First-principles data

| formula | space group | system | theory | result |
|---|---|---|---|---|
| FePt2Ni | Pmmm | (110)-oriented surface, 8.6 Å thick film | RPBE | work function 4.80 eV |
| Nb3MoCN2 | I4mm | neutral Nb vacancy (5-fold site), 35-atom cell, from the pure elements | PBEsol | defect formation energy 2.91 eV |